Within HSE06, NaAg₃Cl₂I₂ (C2) is found to have a calculated bandgap energy of 2.98 eV.